Within PBEsol (partly with r2SCAN force constants) + T-matrix and Boltzmann transport, Er on C's site in 4H-SiC in P63mc (4H polytype, quasi-cubic (k) C site, charge +3, Er relaxed off the site, like an interstitial beside a vacancy, no free-carrier scattering, 1e20 defects/cm³, averaged over directions) (remark: the same calculation in r2SCAN missed its lab check on dopants that give free carriers; the defect's scattering is probably a little low; from a small supercell, whose images affect the defect strongly; sensitive to a small gap between the defect's levels) is found to have a κ_lat at 300 K with the defect modeled as a pure force-constant perturbation of 145 W/m-K.
Within r2SCAN on r2SCAN+rVV10 geometries, an O atom (bonded to S, and to Ru of the surface; one of 2 alike) of intact adsorbed SO2 on bare Ru(0001) surface (areal coverage of 0.99 per square nanometer) is found to have a ground-state q_Bader(O) of -1.15 e, a q_Bader(O) with the core hole (hole charge included) of -0.75 e and an increase in the adsorbate's Bader electron population with the core hole (an overestimate of the charge transfer) of 0.71.